Computed values

When N diffusion in θ-CuAl₂ toward the Al-terminated (001) surface (the most weakly bound atom of an adsorbed layer of 5.5 N atoms/nm² (4 per cell), with the others left on the surface, from its most stable site 2.15 to 5 Å deep to that up to 2.15 Å deep) is calculated with rev-vdW-DF2 + harmonic transition-state theory (remark: not checked against measurements), the log₁₀ k (T = 200 °C, k in s⁻¹) is 2.0, the log₁₀ k (T = 300 °C, k in s⁻¹) is 3.9 and the log₁₀ k (T = 400 °C, k in s⁻¹) is 5.3.

We ran r2SCAN+rVV10 + harmonic transition-state theory on rescaled rev-vdW-DF2 geometries and vibrations on out-diffusion of fluorine at the (111) face of copper (the most weakly bound atom of an adsorbed layer of 5.9 F atoms/nm² (3 per cell), with the others left on the surface, from its most stable site up to 2.15 Å deep to that on the surface) (remark: not checked against measurements; a host atom moved far off its site; metastable, as a structure with another adatom moved lies lower; a lower route may have been missed; rough, as the saddle is mainly a motion of other atoms; the saddle leads to a state with another adatom moved) and found that its log₁₀ k (T = 200 °C, k in s⁻¹) is 11.7, its log₁₀ k (T = 300 °C, k in s⁻¹) is 11.9 and its log₁₀ k (T = 400 °C, k in s⁻¹) is 12.0.

We ran rev-vdW-DF2 + harmonic transition-state theory on inward hopping of N atoms at the NiAl(110) surface with Al/Ni termination (the most weakly bound atom of an adsorbed layer of 10.0 N atoms/nm² (7 per cell), with the others left on the surface, from its most stable site up to 2.15 Å deep to that 2.15 to 4.3 Å deep) (remark: not checked against measurements; the layer reconstructs the surface, and other reconstructions may be lower) and found that its log₁₀ k (T = 200 °C, k in s⁻¹) is 9.0, its log₁₀ k (T = 300 °C, k in s⁻¹) is 9.7 and its log₁₀ k (T = 400 °C, k in s⁻¹) is 10.2.

We ran RPBE + harmonic transition-state theory on rescaled rev-vdW-DF2 geometries and vibrations on inward diffusion of S at the Al-terminated γ-TiAl(110) surface (indices of the four-atom cell, 1.5 S atoms/nm², from its most stable site up to 2.15 Å deep to that 2.15 to 5 Å deep) (remark: not checked against measurements; metastable, as a structure with a displaced host atom lies lower) and found that its log₁₀ k (T = 200 °C, k in s⁻¹) is -11.3, its log₁₀ k (T = 300 °C, k in s⁻¹) is -7.0 and its log₁₀ k (T = 400 °C, k in s⁻¹) is -4.0.

We ran BEEF-vdW + harmonic transition-state theory on rescaled rev-vdW-DF2 geometries and vibrations on O diffusion into the Ru(0001) surface (the most weakly bound atom of an adsorbed layer of 15.7 O atoms/nm² (9 per cell), with the others left on the surface, from its most stable site up to 2.15 Å deep to that 2.15 to 4.3 Å deep) (remark: not checked against measurements) and found that its log₁₀ k (T = 200 °C, k in s⁻¹) is -3.4, its log₁₀ k (T = 300 °C, k in s⁻¹) is -0.5 and its log₁₀ k (T = 400 °C, k in s⁻¹) is 1.5.

When out-diffusion of fluorine at the (100) face of tungsten (1.2 F atoms/nm², from its most stable site 2.15 to 4.3 Å deep to that up to 2.15 Å deep) is calculated with r2SCAN+rVV10 + harmonic transition-state theory on rescaled rev-vdW-DF2 geometries and vibrations (remark: not checked against measurements), the log₁₀ k (T = 200 °C, k in s⁻¹) is 12.4, the log₁₀ k (T = 300 °C, k in s⁻¹) is 12.5 and the log₁₀ k (T = 400 °C, k in s⁻¹) is 12.6.

We ran rev-vdW-DF2 + harmonic transition-state theory on inward hopping of N atoms at the CoSi(100) surface with Co/Si termination (the most weakly bound atom of an adsorbed layer of 5.1 N atoms/nm² (4 per cell), with the others left on the surface, from its most stable site up to 2.15 Å deep to that 2.15 to 4.3 Å deep) (remark: not checked against measurements; magnetic, but relaxed without spin; the saddle leads to a state with another adatom moved) and found that its log₁₀ k (T = 200 °C, k in s⁻¹) is -14.9, its log₁₀ k (T = 300 °C, k in s⁻¹) is -10.0 and its log₁₀ k (T = 400 °C, k in s⁻¹) is -6.5.

When the reaction Zr-O + H2S → Zr-SH + H-O of one molecule with one Zr-O bond in ZrO₂ glass (at one 2.18 Å bond picked as typical, with the attacked Zr bonded to 7 O, and the leaving O to 3 Zr at angles of 102° and 103° to the bond) is calculated with transition-state theory on r2SCAN+rVV10 (remark: not checked against measurements; a learned potential made the glass; other bonds change too; may be several orders of magnitude too high; the search is unsure in glasses with a metal; the attacked bond doesn't fully break; a higher saddle may lie on the way; no tunnelling or back reaction), the log₁₀ k (k in s⁻¹, from the reactant complex, 25 °C) is 5.4 and the log10 of the rate in s⁻¹, normalized per bond, at the equilibrium gas loading for 1 bar and 25 °C is -65.0.

We ran rev-vdW-DF2 + harmonic transition-state theory on out-diffusion of fluorine at the (111) face of palladium (the most weakly bound atom of an adsorbed layer of 5.0 F atoms/nm² (3 per cell), with the others left on the surface, from its most stable site 2.15 to 4.3 Å deep to that on the surface) (remark: not checked against measurements; a host atom moved far off its site; the saddle leads to a state with a displaced host atom) and found that its log₁₀ k (T = 200 °C, k in s⁻¹) is 6.1, its log₁₀ k (T = 300 °C, k in s⁻¹) is 7.3 and its log₁₀ k (T = 400 °C, k in s⁻¹) is 8.2.

We ran r2SCAN+rVV10 + harmonic transition-state theory on rescaled rev-vdW-DF2 geometries and vibrations on outward diffusion of F at the Al/Ru-terminated RuAl(110) surface (the most weakly bound atom of an adsorbed layer of 5.3 F atoms/nm² (4 per cell), with the others left on the surface, from its most stable site up to 2.15 Å deep to that on the surface) (remark: not checked against measurements; the slab may have a lower magnetic state; almost no barrier, so only a formal rate) and found that its log₁₀ k (T = 200 °C, k in s⁻¹) is 13.0, its log₁₀ k (T = 300 °C, k in s⁻¹) is 13.1 and its log₁₀ k (T = 400 °C, k in s⁻¹) is 13.1.

When outward diffusion of O at the stepped Ir(211) surface (the most weakly bound atom of an adsorbed layer of 15.1 O atoms/nm² (11 per cell), with the others left on the surface, from its most stable site 2.15 to 4.3 Å deep to that up to 2.15 Å deep) is calculated with RPBE + harmonic transition-state theory on rescaled rev-vdW-DF2 geometries and vibrations (remark: not checked against measurements), the log₁₀ k (T = 200 °C, k in s⁻¹) is -3.3, the log₁₀ k (T = 300 °C, k in s⁻¹) is -0.4 and the log₁₀ k (T = 400 °C, k in s⁻¹) is 1.7.

We ran BEEF-vdW + harmonic transition-state theory on rescaled rev-vdW-DF2 geometries and vibrations on outward diffusion of H at the Si-terminated hexagonal MoSi2(10-11) surface (1.4 H atoms/nm², from its most stable site up to 2.15 Å deep to that on the surface, no tunneling) (remark: not checked against measurements; almost no barrier, so only a formal rate) and found that its log₁₀ k (T = 200 °C, k in s⁻¹) is 13.0, its log₁₀ k (T = 300 °C, k in s⁻¹) is 13.1 and its log₁₀ k (T = 400 °C, k in s⁻¹) is 13.1.

When the reaction La-O + H2S → La-SH + H-O of one molecule with one La-O bond in La₂Si₂O₇ glass (at one 2.64 Å bond picked for a low transition state and for a low product, with the attacked La bonded to 9 O, and the leaving O to 3 La at angles of 95° and 138° to the bond) is calculated with transition-state theory on r2SCAN+rVV10 (remark: not checked against measurements; a learned potential made the glass; other bonds change too; the search is unsure in glasses with a metal; the attacked bond doesn't fully break; no tunnelling or back reaction), the log₁₀ k (k in s⁻¹, from the reactant complex, 400 °C) is 11.6, the log10 of the rate in s⁻¹, normalized per bond, at the equilibrium gas loading for 1 bar and 400 °C is 7.5, the log₁₀ k (k in s⁻¹, from the reactant complex, 900 °C) is 12.2 and the log10 of the rate in s⁻¹, normalized per bond, at the equilibrium gas loading for 1 bar and 900 °C is 6.4.

When inward diffusion of C at the Ni-terminated δ-Ni2Si(100) surface (axes b < a < c, 1.9 C atoms/nm², from its most stable site up to 2.15 Å deep to that 2.15 to 4.3 Å deep) is calculated with r2SCAN+rVV10 + harmonic transition-state theory on rescaled rev-vdW-DF2 geometries and vibrations (remark: not checked against measurements; the saddle leads to a state with a displaced host atom), the log₁₀ k (T = 200 °C, k in s⁻¹) is -5.4, the log₁₀ k (T = 300 °C, k in s⁻¹) is -2.3 and the log₁₀ k (T = 400 °C, k in s⁻¹) is 0.0.

We ran r2SCAN+rVV10 + harmonic transition-state theory on rescaled rev-vdW-DF2 geometries and vibrations on inward diffusion of F at the Si-terminated tetragonal WSi2(112) surface (the most weakly bound atom of an adsorbed layer of 4.8 F atoms/nm² (4 per cell), with the others left on the surface, from its most stable site up to 2.15 Å deep to that 2.15 to 4.3 Å deep) (remark: not checked against measurements; a host atom moved far off its site) and found that its log₁₀ k (T = 200 °C, k in s⁻¹) is -20.3, its log₁₀ k (T = 300 °C, k in s⁻¹) is -14.5 and its log₁₀ k (T = 400 °C, k in s⁻¹) is -10.4.

When inward diffusion of O at the Pt(111) surface (the most weakly bound atom of an adsorbed layer of 14.8 O atoms/nm² (7 per cell), with the others left on the surface, from its most stable site up to 2.15 Å deep to that 2.15 to 4.3 Å deep) is calculated with RPBE + harmonic transition-state theory on rescaled rev-vdW-DF2 geometries and vibrations (remark: not checked against measurements; a host atom moved far off its site; metastable, as a structure with a displaced host atom lies lower; the saddle leads to a state with a displaced host atom), the log₁₀ k (T = 200 °C, k in s⁻¹) is -3.5, the log₁₀ k (T = 300 °C, k in s⁻¹) is -0.6 and the log₁₀ k (T = 400 °C, k in s⁻¹) is 1.5.

We ran rev-vdW-DF2 + harmonic transition-state theory on S diffusion into the Ta(110) surface (1.6 S atoms/nm², from its most stable site on the surface to that up to 2.15 Å deep) (remark: not checked against measurements; the saddle leads to a state with a displaced host atom) and found that its log₁₀ k (T = 200 °C, k in s⁻¹) is -23.1, its log₁₀ k (T = 300 °C, k in s⁻¹) is -17.0 and its log₁₀ k (T = 400 °C, k in s⁻¹) is -12.6.

We ran BEEF-vdW + harmonic transition-state theory on rescaled rev-vdW-DF2 geometries and vibrations on outward migration of boron at the Al/Co-terminated (110) surface of CoAl (1.5 B atoms/nm², from its most stable site up to 2.15 Å deep to that on the surface) (remark: not checked against measurements; run without spin, though it may be magnetic; a host atom moved far off its site) and found that its log₁₀ k (T = 200 °C, k in s⁻¹) is 1.6, its log₁₀ k (T = 300 °C, k in s⁻¹) is 3.6 and its log₁₀ k (T = 400 °C, k in s⁻¹) is 4.9.

We ran r2SCAN+rVV10 + harmonic transition-state theory on rescaled rev-vdW-DF2 geometries and vibrations on near-surface C diffusion into the Si-terminated ZrSi₂(021) slab (axes c < a < b, 1.6 C atoms/nm², from its most stable site up to 2.58 Å deep to that 2.58 to 5.16 Å deep) (remark: not checked against measurements; a host atom moved far off its site) and found that its log₁₀ k (T = 200 °C, k in s⁻¹) is -12.0, its log₁₀ k (T = 300 °C, k in s⁻¹) is -7.7 and its log₁₀ k (T = 400 °C, k in s⁻¹) is -4.6.

We ran BEEF-vdW + harmonic transition-state theory on rescaled rev-vdW-DF2 geometries and vibrations on outward N diffusion at the (111) surface of ferromagnetic Ni (2.1 N atoms/nm², from its most stable site 2.15 to 4.3 Å deep to that up to 2.15 Å deep) (remark: the same calculation in rev-vdW-DF2 missed its lab check) and found that its log₁₀ k (T = 200 °C, k in s⁻¹) is -3.2, its log₁₀ k (T = 300 °C, k in s⁻¹) is -0.4 and its log₁₀ k (T = 400 °C, k in s⁻¹) is 1.6.

When H diffusion into the Mo(111) surface (the most weakly bound atom of an adsorbed layer of 9.7 H atoms/nm² (5 per cell), with the others left on the surface, from its most stable site on the surface to that up to 2.15 Å deep, no tunneling) is calculated with RPBE + harmonic transition-state theory on rescaled rev-vdW-DF2 geometries and vibrations (remark: not checked against measurements), the log₁₀ k (T = 200 °C, k in s⁻¹) is -0.1, the log₁₀ k (T = 300 °C, k in s⁻¹) is 2.2 and the log₁₀ k (T = 400 °C, k in s⁻¹) is 3.8.

When the reaction Hf-O + H2S → Hf-SH + H-O of one molecule with one Hf-O bond in HfO₂ glass (at one 2.01 Å bond picked as typical, with the attacked Hf bonded to 5 O, and the leaving O to 3 Hf at angles of 104° and 137° to the bond) is calculated with transition-state theory on r2SCAN+rVV10 (remark: not checked against measurements; a learned potential made the glass; other bonds change too; the search is unsure in glasses with a metal; the attacked bond doesn't fully break; no tunnelling or back reaction), the log₁₀ k (k in s⁻¹, from the reactant complex, 400 °C) is 12.3, the log10 of the rate in s⁻¹, normalized per bond, at the equilibrium gas loading for 1 bar and 400 °C is -32.9, the log₁₀ k (k in s⁻¹, from the reactant complex, 900 °C) is 12.6 and the log10 of the rate in s⁻¹, normalized per bond, at the equilibrium gas loading for 1 bar and 900 °C is -17.2.

We ran transition-state theory on r2SCAN+rVV10 on the reaction Si-O + HCl → Si-Cl + H-O of one molecule with one Si-O bond in borophosphosilicate glass (Si₂₈B₆P₄O₇₅, B:P:Si = 3:2:14) (at one 1.6 Å bond picked as typical, with the attacked Si bonded to 4 O, and the leaving O to 2 Si at an angle of 138° to the bond) (remark: not checked against measurements; the glass is a bond-switching model; may be several orders of magnitude too high; rough, as the saddle's unstable mode wasn't resolved; the attacked bond doesn't fully break; no tunnelling or back reaction) and found that its log₁₀ k (k in s⁻¹, from the reactant complex, 25 °C) is -21.7 and its log10 of the rate in s⁻¹, normalized per bond, at the equilibrium gas loading for 1 bar and 25 °C is -22.1.

We ran r2SCAN+rVV10 + harmonic transition-state theory on rescaled rev-vdW-DF2 geometries and vibrations on F out-diffusion at the N-terminated ε-TaN(101̄1) surface (the most weakly bound atom of an adsorbed layer of 4.8 F atoms/nm² (4 per cell), with the others left on the surface, from its most stable site 2.15 to 4.3 Å deep to that up to 2.15 Å deep) (remark: not checked against measurements; the saddle leads to a state with a displaced host atom) and found that its log₁₀ k (T = 200 °C, k in s⁻¹) is -1.7, its log₁₀ k (T = 300 °C, k in s⁻¹) is 0.9 and its log₁₀ k (T = 400 °C, k in s⁻¹) is 2.7.

When the reaction Si-O + HCl → Si-Cl + H-O of one molecule with one Si-O bond in Al₂SiO₅ glass (at one 1.63 Å bond picked as typical, with the attacked Si bonded to 4 O, and the leaving O to 2 Si at an angle of 137° to the bond) is calculated with transition-state theory on r2SCAN+rVV10 (remark: not checked against measurements; a learned potential made the glass; other bonds change too; the search is unsure in glasses with a metal; no tunnelling or back reaction), the log₁₀ k (k in s⁻¹, from the reactant complex, 400 °C) is 0.6 and the log₁₀ k (k in s⁻¹, from the reactant complex, 900 °C) is 5.4.

When inward diffusion of P at the TiN(100) surface (1.4 P atoms/nm², from its most stable site on the surface to that 2.15 to 4.3 Å deep) is calculated with rev-vdW-DF2 + harmonic transition-state theory (remark: not checked against measurements; the saddle leads to a state with a displaced host atom), the log₁₀ k (T = 200 °C, k in s⁻¹) is -87.7, the log₁₀ k (T = 300 °C, k in s⁻¹) is -70.3 and the log₁₀ k (T = 400 °C, k in s⁻¹) is -58.1.

When near-surface F diffusion into the Si-terminated PtSi(011) slab (axes b < a < c, 1.3 F atoms/nm², from its most stable site on the surface to that up to 2.37 Å deep) is calculated with BEEF-vdW + harmonic transition-state theory on rescaled rev-vdW-DF2 geometries and vibrations (remark: not checked against measurements; the saddle leads to a state with a displaced host atom), the log₁₀ k (T = 200 °C, k in s⁻¹) is -34.3, the log₁₀ k (T = 300 °C, k in s⁻¹) is -26.1 and the log₁₀ k (T = 400 °C, k in s⁻¹) is -20.4.

We ran transition-state theory on r2SCAN+rVV10 on the reaction Al-O + NH3 → Al-NH2 + H-O of one molecule with one Al-O bond in amorphous LaAlO3 (at one 1.81 Å bond picked as typical, with the attacked Al bonded to 4 O, and the leaving O to 2 Al and 2 La at angles of 94°, 97° and 158° to the bond) (remark: not checked against measurements; a learned potential made the glass; other bonds change too; the search is unsure in glasses with a metal; includes the molecule's move from another atom, where it may react more easily; rough, as the saddle's unstable mode wasn't resolved; the attacked bond doesn't fully break; no tunnelling or back reaction) and found that its log₁₀ k (k in s⁻¹, from the reactant complex, 400 °C) is 0.8 and its log₁₀ k (k in s⁻¹, from the reactant complex, 900 °C) is 6.1.

We ran transition-state theory on r2SCAN+rVV10 on the reaction As-Se + H2 → As-H + H-Se of one molecule with one As-Se bond in As₂Se₃ glass (at one 2.44 Å bond picked for a low transition state, with the attacked As bonded to 3 Se, and the leaving Se to 2 As at an angle of 84° to the bond) (remark: not checked against measurements; a learned potential made the glass; other bonds change too; may be several orders of magnitude too high; no tunnelling or back reaction) and found that its log₁₀ k (k in s⁻¹, from the reactant complex, 25 °C) is -2.3 and its log10 of the rate in s⁻¹, normalized per bond, at the equilibrium gas loading for 1 bar and 25 °C is -12.5.

When near-surface S diffusion into the Si-terminated TaSi₂(101̄2) slab (1.0 S atoms/nm², from its most stable site on the surface to that up to 2.15 Å deep) is calculated with RPBE + harmonic transition-state theory on rescaled rev-vdW-DF2 geometries and vibrations (remark: not checked against measurements; a lower route may have been missed), the log₁₀ k (T = 200 °C, k in s⁻¹) is -51.2, the log₁₀ k (T = 300 °C, k in s⁻¹) is -40.1 and the log₁₀ k (T = 400 °C, k in s⁻¹) is -32.2.

When the reaction Si-O + H2 → Si-H + H-O of one molecule with one Si-O bond in Zn₂SiO₄ glass (at one 1.6 Å bond picked as typical, with the attacked Si bonded to 4 O, and the leaving O to 1 Si and 2 Zn at angles of 96° and 149° to the bond) is calculated with transition-state theory on r2SCAN+rVV10 (remark: not checked against measurements; a learned potential made the glass; other bonds change too; the search is unsure in glasses with a metal; reducing the cations instead may be far more favourable; the attacked bond doesn't fully break; no tunnelling or back reaction), the log₁₀ k (k in s⁻¹, from the reactant complex, 400 °C) is 0.1, the log10 of the rate in s⁻¹, normalized per bond, at the equilibrium gas loading for 1 bar and 400 °C is -6.9, the log₁₀ k (k in s⁻¹, from the reactant complex, 900 °C) is 5.2 and the log10 of the rate in s⁻¹, normalized per bond, at the equilibrium gas loading for 1 bar and 900 °C is -1.1.

We ran r2SCAN+rVV10 + harmonic transition-state theory on rescaled rev-vdW-DF2 geometries and vibrations on outward diffusion of B at the Sc-terminated ScSi(010) surface (axes c < a < b, 1.7 B atoms/nm², from its most stable site up to 2.15 Å deep to that on the surface) (remark: not checked against measurements; run without spin, though it may be magnetic; metastable, as a structure with a displaced host atom lies over 1 eV lower) and found that its log₁₀ k (T = 200 °C, k in s⁻¹) is 7.9, its log₁₀ k (T = 300 °C, k in s⁻¹) is 8.8 and its log₁₀ k (T = 400 °C, k in s⁻¹) is 9.4.